r²SCAN run on CdBr2, sheet, +1.5% biaxial strain in its plane finished: energy relative to the unstrained structure = 2.508 meV atom⁻¹, average in-plane stress (tensile positive) = 0.565 N/m
GGA-PBEsol run on orthorhombic PbHfO3 (lead hafnate) (Pnma) (remark: doubtful: it includes the strain energy of another functional's geometry) finished: ΔEf = -2.70 eV per atom
MACE-MPA-0 (machine-learned potential) run on tetragonal barium strontium tin oxide (BaSr2Sn3O9) (P4/mmm), -1.5% biaxial strain in the (001) plane finished: energy relative to the unstrained structure = 6.236 meV atom⁻¹, average in-plane stress (σxx + σyy)/2 (tensile > 0) = -4.887 GPa
GGA-PBEsol run on AlB2-type hafnium diboride finished: calculated density = 11.38 g/cm^3, ⟨dNN⟩ = 2.035 Å, length of lattice vector a = 3.126 Å, lattice constant c = 3.449 Å, mean distance between the hafnium site and the 12 closest atoms = 2.496 Å; vs lab value: density = 11.2 g/cm³ (AlB2 type, X-ray density), a = 3.142, c = 3.474 Å (C32, Hf-rich)